Ag1 Pd3 (space group Cmmm), neutral point defect Ag_Pd (next to 2 Ag and 10 Pd), Ag-rich environment, 32 atoms per supercell / HSE06 (remark: doubtful: it includes the strain energy of another functional's geometry) / defect formation energy: -0.3 eV
filled skutterudite TbRu4P12, neutral point defect Vac_P, 34-atom cell, chemical potentials of the pure elements / r²SCAN / defect formation energy: 3.2 eV
O5 Pb1 Ti2 (space group Pmmn), neutral point defect Vac_O (2-fold site), 32-atom cell, chemical potentials of the pure elements / MACE-MPA-0 (machine-learned potential) / defect formation energy: 5.1 eV
Cu1 Pd14 Ta1 (space group P4/mmm), neutral point defect Cu_Pd (site 3 of 5), 32-atom cell, chemical potentials of the pure elements / PBEsol / defect formation energy: 0.0 eV
Al1 As2 Ga2 N1 (space group Cm), neutral point defect Vac_Al, 36-atom cell, chemical potentials of the pure elements / r2SCAN+D4 / defect formation energy: 4.4 eV
Al6 As3 Ga1 P4 (space group R3m), neutral point defect H_i, 42-atom cell, chemical potentials of the pure elements / SevenNet-l3i5+D3(BJ) (machine-learned potential) / defect formation energy: 0.5 eV
C2 Hf1 Ta1 (space group R-3m), neutral point defect Ta_Hf, 28-atom cell, chemical potentials of the pure elements / rSCAN (remark: doubtful: it includes the strain energy of another functional's geometry) / defect formation energy: 1.1 eV
In7 P5 Sb2 (space group P1), neutral point defect H_i, 28-atom cell, chemical potentials of the pure elements / r²SCAN (remark: doubtful) / defect formation energy: 1.5 eV
As3 Ga2 In2 P1 (space group Fmm2), neutral point defect Vac_In, 32-atom cell, chemical potentials of the pure elements / PBEsol / defect formation energy: 3.2 eV
Al2 Ru3 Ti1 (space group P4/mmm), neutral point defect Al_Ru (next to 8 Al), 24-atom cell, chemical potentials of the pure elements / optB88-vdW (remark: doubtful: it includes the strain energy of another functional's geometry) / defect formation energy: 0.3 eV
N1 Ti1 Zr1 (space group C2/m), neutral point defect N_i, 36-atom cell, chemical potentials of the pure elements / vdW-DF2 (remark: doubtful: it includes the strain energy of another functional's geometry) / defect formation energy: -3.7 eV
Hf2 Mo1 S8 Sn1 (space group C2/m), neutral point defect Vac_Hf, 24-atom cell, chemical potentials of the pure elements / PBEsol / defect formation energy: 7.1 eV
zinc orthotitanate (Zn2TiO4) (space group Fd-3m), neutral point defect Vac_Zn, 28-atom cell, chemical potentials of the pure elements / r2SCAN+rVV10 / defect formation energy: 6.2 eV
ordered RuGe0.5Si0.5 (space group Fm-3m), neutral point defect Vac_Si, 32-atom cell, chemical potentials of the pure elements / PBEsol / defect formation energy: 1.8 eV
Hg1 S1 Te3 Zn3 (space group Amm2), neutral point defect Zn_Hg, 32-atom cell, chemical potentials of the pure elements / r²SCAN / defect formation energy: -0.9 eV
Hf3 Ni2 Ta1 (space group Fmm2), neutral point defect Hf_Ni, 36-atom cell, chemical potentials of the pure elements / r²SCAN / defect formation energy: 2.5 eV
As3 Ga1 In7 P5 (space group P3m1), neutral point defect Vac_In (site 1 of 7), 48-atom cell, chemical potentials of the pure elements / r²SCAN / defect formation energy: 4.4 eV
Ca3Au8Sn3 (space group P-1), neutral Au-on-Sn antisite (8-fold site), 28-atom cell, from the pure elements / HSE06 (remark: doubtful: it includes the strain energy of another functional's geometry) / defect formation energy: 0.3 eV
Pd1 Ta2 Ti5 (space group Fmm2), neutral point defect O_i, 32-atom cell, chemical potentials of the pure elements / r2SCAN+D3(BJ) / defect formation energy: -5.6 eV
Co1 Fe2 Ni1 (space group Cm), neutral point defect Fe_Ni, 36-atom cell, chemical potentials of the pure elements / optPBE-vdW (remark: doubtful: it includes the strain energy of another functional's geometry) / defect formation energy: 0.0 eV
InGaSb2 (space group R3m), neutral In-on-Ga antisite (site 1 of 2), 32-atom cell, from the pure elements / PET-OMAD-S (machine-learned potential) / defect formation energy: 0.1 eV
Pb5SnS5Se (space group Pm), neutral Se-on-S antisite (site 5 of 5), 24-atom cell, from the pure elements / r2SCAN+rVV10 / defect formation energy: 0.1 eV
Ca1 Se8 Y6 (space group Fm-3m), neutral point defect Vac_Ca, 60-atom cell, chemical potentials of the pure elements / MS0 (remark: doubtful: it includes the strain energy of another functional's geometry) / defect formation energy: 1.8 eV
Cl6 K1 Rb2 Rh1 (space group P-3m1), neutral point defect Rh_i, 30-atom cell, chemical potentials of the pure elements / r2SCAN+D3(BJ)-ATM (remark: doubtful: it includes the strain energy of another functional's geometry) / defect formation energy: 2.9 eV
Be1 S3 Se3 Zn5 (space group Cm), neutral point defect Vac_S (site 2 of 3), 36-atom cell, chemical potentials of the pure elements / HSE06 / defect formation energy: 3.8 eV
As1 O6 Sr2 Y1 (space group R-3), neutral point defect Li_i, 30-atom cell, chemical potentials of the pure elements / HSE06 (remark: doubtful: it includes the strain energy of another functional's geometry) / defect formation energy: 2.4 eV
La5 Sn1 Zn2 (space group I4/mcm), neutral point defect Vac_La (14-fold site), 32-atom cell, chemical potentials of the pure elements / MS-PBEl (remark: doubtful: it includes the strain energy of another functional's geometry) / defect formation energy: 1.7 eV
Ca1 La2 Si2 (space group P4/mbm), neutral point defect Vac_La, 30-atom cell, chemical potentials of the pure elements / LDA (remark: doubtful: it includes the strain energy of another functional's geometry) / defect formation energy: 3.6 eV
Al2 Fe2 Ir2 Ti1 Zr1 (space group P-4m2), neutral point defect Vac_Ir, 32-atom cell, chemical potentials of the pure elements / SevenNet-0 (machine-learned potential) / defect formation energy: 2.0 eV
Ru1 V15 (space group Pm-3m), neutral point defect C_i, Ru-rich environment, 32 atoms per supercell / MS-B86bl (remark: doubtful: it includes the strain energy of another functional's geometry) / defect formation energy: -0.7 eV
Mn8 Nb1 Ru3 (space group P3m1), neutral point defect Vac_Mn (site 1 of 4), 36-atom cell, chemical potentials of the pure elements / PBEsol / defect formation energy: 2.7 eV
As1 Sr1 (space group Immm), neutral point defect As_i, Sr-rich environment, 32 atoms per supercell / vdW-DF-C09 (remark: doubtful: it includes the strain energy of another functional's geometry) / defect formation energy: 1.9 eV